PBEsol predicts that aluminum orthoarsenate [I4̄] (keeping the AlPO₄ lattice) has a C33 of 43.56 GPa, a C44 of 14.71 GPa, a Poisson's ratio (Hill) of 0.231, an isotropic aggregate V_P of 3.983 km/s, a transverse wave speed c_T in a polycrystalline solid of 2.357 km/s and an elastic Debye temperature θ_D of 309.9 K.